First-principles data

interstitial H near the interface of amorphous Al2O3 on β-Ga2O3(-201), 0.0 Å into the β-Ga2O3 from interface 2, bonded to 1 O at charge +1, bonded to 1 Ga at charge -1, Fermi level at the VBM of β-Ga2O3, against H2 molecules | HISS (remark: one site in one model; its depth differs with its charge; not checked against measurements) | ΔEf, charge state -1 5.22 eV